DFT results

1. orthorhombic Nb<sub>2</sub>BiO<sub>6</sub> (No. 62): r²SCAN formation energy from the elements -2.43 eV per atom
2. rhombohedral ordered K<sub>1.5</sub>Na<sub>0.5</sub>Sn<sub>2</sub>O<sub>3</sub> (No. 146): r2SCAN+rVV10 formation energy from the elements -1.60 eV per atom
3. hexagonal Ga<sub>2</sub>Sr<sub>2</sub>Ge<sub>2</sub>O (No. 194): r2SCAN+rVV10 formation energy from the elements -1.15 eV per atom
4. rhombohedral Ga<sub>7</sub>Ag<sub>6</sub>O<sub>14</sub> (No. 148): r²SCAN formation energy from the elements -1.42 eV per atom